DFT results

Within ωB97X-D3(BJ), gaseous RuH2(cymene) (cymene: p-cymene) is found to have a magnitude of the dipole moment of 3.39 D. the gas-phase dissociative electron attachment e⁻ + HfCl2Br → HfCl2 + Br⁻ was studied in B2GP-PLYP-D3(BJ)//ωB97X-D3(BJ) (remark: not checked against measurements; spin-contaminated), where its 0 K thermochemical threshold energy equals 1.33 eV. AlN(10-10), with one NH2 on each top Al and one H on each top N, after adsorbing 8.6 HCl per nm² (lateral cell area of 0.93 nm²) was studied in r2SCAN+rVV10, where its mean Bader charge before modification of surface N bonded to 1 H of the added atoms equals -1.55 e and its mean net atomic charge (Bader) after modification, surface N with 1 added H neighbours equals -1.41 e. Within HSE06 (partly with r2SCAN force constants) + T-matrix and Boltzmann transport, an Al interstitial in 4H-CSi (4H host, 1×10²⁰ defects per cm³ in charge state +3, single-mode RTA at 300 K, scattering by free electrons and holes omitted) (remark: the same calculation in r2SCAN missed its lab check on dopants that give free carriers; the defect's scattering is probably a little low) is found to have a frequency below which phonons carry 50% of the heat of 3.6 THz and a phonon mean free path Λ corresponding to a normalized cumulative thermal conductivity of 50% of 1300 nm. Within r2SCAN+rVV10, polar orthorhombic (Pca21) Hf0.5Zr0.5O2 with Gd on 6.25% of the cation sites and compensating vacancies on 1.56% of the O sites ((111) film at +2% biaxial strain, one quasi-random Hf15Zr15Gd2O63 cell) (remark: not checked against measurements) is found to have an a lattice parameter of 5.309 Å, a lattice constant b of 5.103 Å and a c-axis lattice constant of 5.128 Å. Within PBEsol, Sn on the Al site in B2 AlRu (remark: not checked against measurements) is found to have a relaxation volume of 6.4 Å^3, a rate of change of formation energy with (001) in-plane biaxial tensile strain of -92 meV/% and a slope of defect formation energy vs. axial tensile strain, uniaxial stress in the [100] direction of -31 meV/%. An O atom (bonded to 2 In and 2 Ga; 2.48 Å from the defect) at an O vacancy (charge 0; the missing O was bonded to 2 In and 1 Ga; nearest metals In at 1.7 Å, In at 1.8 Å, Ga at 2.4 Å, In at 3.0 Å and Ga at 3.4 Å) in a-InGaZnO (In:Ga:Zn = 3:2:1) was studied in r2SCAN (remark: not checked against measurements; a learned potential made the glass; with the core hole its sign may differ), where its initial-state contribution to the O 1s binding energy shift from the average over O atoms in the defect-free film equals 0.57 eV and its defect-induced initial-state shift in the O 1s binding energy of the same atom equals 0.14 eV. Within RPBE//r2SCAN+rVV10, the reaction SiH3Cl(g) → SiH2Cl* + H* (dissociative adsorption) at two bonded surface atoms (bare Si and bare Si) on hydrogen-passivated silicon (110) surface outside the reaction site (1.25 nm² slab cell) (remark: not checked against measurements) is found to have a reactant adsorption energy (negative if bound) of 0.12 eV and a reaction energy relative to the separated reactants of -1.63 eV. An N atom (bonded to H and 2 C, and to Ti of the surface) of intact adsorbed HNMe2 on bare TiN(100) (coverage 0.86 per nm²) was studied in r2SCAN ΔSCF on r2SCAN+rVV10 geometries (remark: not checked against measurements), where its initial-state part of the N 1s shift (relative to N bonded to H and 2 C in gaseous HNMe2, after adding the adsorbate-free surface's work function) equals 1.59 eV. the reaction Mo((CH3)3CN)2(N(CH3)2)2* → Mo((CH3)3CN)2(N(CH3)2)* + N(CH3)2* on Mo(111) was studied in RPBE//rev-vdW-DF2, where its activation energy from the adsorbed reactant equals 0.02 eV and its Ea,app (from the gas-phase reactant) equals -0.32 eV. Within rev-vdW-DF2, single Hf atom on freestanding pristine monolayer 1H-NbS2 (remark: not checked against measurements) is found to have a permeation barrier across the sheet, referenced to the landing site of 3.04 eV. Within r2SCAN+rVV10, one HCl molecule in amorphous SiO2 (low density) (bottleneck of one cell, ring = 10 Si + 10 O, d(bottleneck center–nearest atom) = 2.72 Å in the unperturbed host, guest–host d_min = 2.35 Å for H···O) (remark: not checked against measurements; the glass is a bond-switching model) is found to have a permeation activation energy EP (maximum along the most favorable pathway through the glass, measured from the free gas) of -0.13 eV, a bottleneck energy of the easiest diffusion path through the glass, relative to the most stable site of 0.27 eV and a zero-point vibrational energy correction to the permeation barrier height of 0.04 eV. N on the O site neighboring N on the O site in tetragonal rutile O2Sn (ground-state configuration in each charge state) was studied in r2SCAN (remark: not checked against measurements), where its relaxation volume in charge state 0 equals 6.0 Å^3. The reaction SiH2Cl2(g) → SiH2Cl* + Cl* (dissociative adsorption) at the two atoms of one dimer (bare Ge and bare Ge) on otherwise Cl-terminated Ge(001)-(2×1) (2.56 nm² slab cell) was studied in r2SCAN+rVV10, where its zero-point correction to Ea from the adsorbed state equals -0.02 eV, its ΔE_ZPE of the TS with respect to the separated reactants equals 0.00 eV, its ΔE_ZPE of adsorption, prior to reaction equals 0.02 eV and its ΔZPE of reaction (separated reactants → product) equals 0.02 eV. Within r2SCAN+rVV10, an antiparallel bilayer of PtS2 midway between AbC AcB and AbC BaC stacking (under a vertical pressure of 8 GPa, sites lettered from the bottom, anions in capitals) (remark: not checked against measurements) is found to have an enthalpy relative to the AbC AcB stacking configuration of 78.83 meV per unit cell and a distance from the top atomic plane of the lower layer to the bottom atomic plane of the upper layer of 2.447 Å. A C atom (in C9H15Pt; bonded to 3 H and Pt; C-Pt 2.04 Å; one of 2 alike) of the adsorbed product of the step Pt(MeCp)Me3 → C9H15Pt* + H* (Pt(MeCp)Me3 dissociates at a C-H bond of the ring's methyl) on Ir(111) (clean surface) (coverage 0.98 × 10¹⁴ cm⁻²) was studied in r2SCAN ΔSCF on r2SCAN+rVV10 geometries (remark: not checked against measurements; the product may have lower forms; a charge-transfer final state, so the main line may lie higher), where its C 1s binding energy shift relative to C bonded to 3 H and Pt in gas-phase MeCpPtMe3, with the work function of the adsorbate-free surface added equals 0.46 eV and its final-state (screening) part of the C 1s shift (relative to C bonded to 3 H and Pt in gaseous Pt(MeCp)Me3, after adding the adsorbate-free surface's work function) equals -2.23 eV.